Simulation summary

Compound & Space group & Case & Theory & Remark & E − E(P2/c) [meV/atom] \\
\hline
M-type LuTaO₄ & - & - & DFT (r2SCAN) & - & 3.64 \\
YNbO4 & P2/c & started as Pc & DFT (PBE) & - & 0.00 \\
M-YTaO₄ & C2/c & - & r2SCAN+rVV10 & doubtful: it includes the strain energy of another functional's geometry & 4.61 \\
B2 CoFe & Pm-3m & - & PET-OMat-S (machine-learned potential) & - & -58.75 \\